TMS-functionalized α-cristobalite SiO2(101) with 2.4 O-TMS and 2.4 OH per nm², surface C atom (bonded to 3 H, and to C of the adsorbate; 1.2 Å below the adsorbate-free surface's top heavy atom) beside reacted butanal (turned into C5H11O (with CH3 from the slab, on Si)), coverage = 0.61/nm2 | HSE06 ΔSCF on r2SCAN+rVV10 geometries (remark: its lab check passed, but had no case like this; one of several forms of this termination; other products may be lower) | C 1s binding energy (referenced to the vacuum level of the adsorbate-free surface, calibrated to one measured line): 289.23 eV